First-principles data

When ordered NiGe₀.₅Si₀.₅(110) (Pmm2, No. 25) (film thickness 9.1 Å) is calculated with DFT (PBEsol), the calculated electronic band gap is 0.00 eV.